First-principles data

Task: estimate the GGA-PBE result for tetragonal TaMoGe2Si2 (space group No. 109).
Answer: ρ 8.803 g/cc, average nearest-neighbour interatomic distance 2.692 angstrom, cell parameter a 4.681 angstrom, c-axis lattice parameter 16.47 angstrom, average bond length from Ta to its 10 closest atoms 2.717 angstrom and average bond length from Mo to its 10 closest atoms 2.716 angstrom